DFT results

compound	theory	density of states within about 0.4 eV of the Fermi energy [states/eV per atom]
Hf2CSn MAX phase	r²SCAN	0.326